PBE0@PBE gives a neutral zirconium-on-hafnium antisite (Zr_Hf) (next to 2 S and 4 Se) in a sheet of Hf₂ZrS₃Se₃ (periodic cell with 27 atoms) an electron affinity of 4.28 eV.
LDA gives the (11-20) surface of InGaAlP3 [P3m1] (5.9 Å film) an electron affinity of 5.15 eV.
HSE06 gives the IrSbS (100) surface [Pmn2₁] (7.7 Å thick film) (remark: doubtful: the step to a band edge, which was taken from another method's bands, may not hold here) an electron affinity of 4.90 eV.
PBEsol+D3(BJ) gives a nanosheet of Bi₂SSeTe [R3m] (1L) (remark: doubtful) an electron affinity of 4.49 eV.
HSE06 predicts that the zincblende gallium(III) antimonide (110) surface [F4̄3m] (6.5 Å thick film) has an electron affinity of 4.31 eV. In the lab, it shows an electron affinity of 4.06 eV (single crystal, (110) face, photoelectric threshold minus gap).
PBEsol gives the In₂NP (112̄0) surface [P3m1] (7.6 Å thick film) an electron affinity of 4.60 eV.
PBE+U gives the zircon-type yttrium vanadate (100) surface (7.1 Å thick film) an electron affinity of 4.01 eV.
HSEsol predicts that the ScCu₂InO₄ (010) surface [C2/m] (8.1 Å thick film) has an electron affinity of 3.23 eV.